ordered Hf0.5Zr0.5O2 in Pc, no. 7, Si on the Hf site next to a native O interstitial, polar orthorhombic phase, Hf and Zr in alternate (001) planes, charge -1, spin 1/2, about C1 symmetry, nucleus: O with 1 Si at 1.75 Å, 1 O at 1.98 Å and 2 Zr at 2.14 to 2.29 Å, part of the defect and with the most spin
functional: PBEsol on HSE06 geometries
remark: this charge is never the stable one; the sign means little, as η is near 1
¹⁷O quadrupole coupling constant: -4.69 MHz

α-alumina, La on the Al site next to the Cu interstitial, charge 0, spin 1/2, about C1 symmetry, nucleus: O with 4 Al at 1.87 to 2.09 Å, 3.32 Å from the atom with the most spin
functional: r2SCAN on HSE06 geometries
remark: this charge is never the stable one
¹⁷O quadrupole coupling constant: 1.61 MHz
net unpaired spin inside the atomic Voronoi polyhedron: 0.024 electrons

monoclinic HfO2 in P21/c, Lu on Hf's site next to Sc on Hf's site, charge -1, spin 1/2, about C1 symmetry, nucleus: O with 2 Hf at 2.03 to 2.12 Å and 1 Sc at 2.06 Å, 2.73 Å from the atom with the most spin
functional: r2SCAN on HSE06 geometries
remark: this charge is never the stable one
¹⁷O quadrupole coupling constant: -1.45 MHz
net unpaired spin inside the atomic Voronoi polyhedron: 0.083 electrons

monoclinic zirconia in P21/c, no. 14, vanadium on the Zr site, charge +2, spin 1/2, about C1 symmetry, nucleus: O with 1 V at 1.85 Å and 3 Zr at 2.32 to 2.89 Å, 2.42 Å from the atom with the most spin
functional: r2SCAN on HSE06 geometries
remark: a lower, rearranged state exists
¹⁷O quadrupole coupling constant: 2.14 MHz
net unpaired spin inside the atomic Voronoi polyhedron: 0.127 electrons

tetragonal hafnium silicate in I41/amd, no. 141, Al on the Si site next to Al on the Si site, charge -1, spin 1/2, about Cs symmetry, nucleus: O with 1 Al at 1.73 Å and 2 Hf at 2.04 to 2.18 Å, 2.75 Å from the atom with the most spin, mean of 2 alike
functional: r2SCAN on HSE06 geometries
remark: this charge is never the stable one
¹⁷O quadrupole coupling constant: -0.69 MHz
net unpaired spin inside the atomic Voronoi polyhedron: 0.069 electrons